Calculated properties

- low-density amorphous InGaZnO4 (5.53 g/cm³), O atom (bonded to 1 In and 2 Ga; 2.97 Å from the defect) at an O vacancy holding one H (charge -1; as H on metal; the missing O was bonded to 1 Ga and 2 Zn; nearest metals Ga at 1.8 Å, Zn at 2.1 Å, Zn at 2.6 Å, In at 2.9 Å and Ga at 3.1 Å): r2SCAN (remark: such values missed their lab check; a learned potential made the glass; the structure isn't a minimum in HSE06; it may ionize in a larger cell; metals trap two of the electrons, and in HSE06 such forms are almost never as stable as charge +1; includes a lasting rearrangement of the glass) quadrupole coupling C_Q of ¹⁷O 5.96 MHz, field-gradient asymmetry η 0.16